{"formula": "β-Si3N4", "sg": "P63/m", "case": "Nb on Si's site, net spin 2 μB at charge -1 and 1 μB at charge -2", "xc": "HISS", "mass-weighted displacement ΔQ between the charge states (-1/-2) [amu^½ Å]": 2.13, "largest displacement of an atom between the charge states (-1/-2) [Å]": 0.16}
{"formula": "wurtzite GaN", "case": "Pt_Ga center, μ_tot(q = +1) = 2 μB, μ_tot(q = 0) = 3 μB", "xc": "HISS", "mass-weighted displacement ΔQ between the charge states (+1/0) [amu^½ Å]": 1.61, "largest displacement of an atom between the charge states (+1/0) [Å]": 0.18}
{"formula": "baddeleyite-type HfO2", "case": "Mo_i center, μ_tot(q = +6) = 0 μB, μ_tot(q = +5) = 1 μB", "xc": "DFT-HSE06", "remark": "an unsure charge correction", "mass-weighted displacement ΔQ between the charge states (+6/+5) [amu^½ Å]": 2.17, "largest displacement of an atom between the charge states (+6/+5) [Å]": 0.10}
{"formula": "alpha-quartz SiO2", "case": "Hg_Si center, net magnetization 0 μB (q = 0), 1 μB (q = -1), metastable geometry for q = -1", "xc": "HISS", "mass-weighted displacement ΔQ between the charge states (0/-1) [amu^½ Å]": 17.53, "largest displacement of an atom between the charge states (0/-1) [Å]": 1.51}
{"formula": "alpha-Al2O3", "case": "Sb_Al center, net magnetization 1 μB (q = -3), 0 μB (q = -4), metastable geometry for q = -3", "xc": "DFT-r2SCAN", "remark": "one charge is never the lowest (negative U); an unsure charge correction", "mass-weighted displacement ΔQ between the charge states (-3/-4) [amu^½ Å]": 3.88, "largest displacement of an atom between the charge states (-3/-4) [Å]": 0.36}
{"formula": "4H-SiC", "sg": "P63mc", "case": "Ag on Si's site, on the hexagonal site of Si, net spin 2 μB at charge +1 and 3 μB at charge 0", "xc": "HISS", "mass-weighted displacement ΔQ between the charge states (+1/0) [amu^½ Å]": 0.68, "largest displacement of an atom between the charge states (+1/0) [Å]": 0.05}
{"formula": "diamond cubic Si", "sg": "Fd-3m", "case": "Te_Si-Au_Si associate, μ_tot(q = +1) = 2 μB, μ_tot(q = 0) = 1 μB", "xc": "DD-r2SCAN", "remark": "the spin is unsure", "mass-weighted displacement ΔQ between the charge states (+1/0) [amu^½ Å]": 2.50, "largest displacement of an atom between the charge states (+1/0) [Å]": 0.13}
{"formula": "Ga1 In1 O4 Zn1", "sg": "P2/m", "case": "V_O-V_In associate, in the cation-ordered cell, at the In site with 6 O nearest neighbours (average bond 2.19 Å) and the O site with 3 In and 1 Zn nearest neighbours (average bond 2.12 Å), spin moment 2 μB for charge +1 and 1 μB for charge 0", "xc": "HISS", "remark": "one charge is never the lowest (negative U)", "mass-weighted displacement ΔQ between the charge states (+1/0) [amu^½ Å]": 3.69, "largest displacement of an atom between the charge states (+1/0) [Å]": 0.22}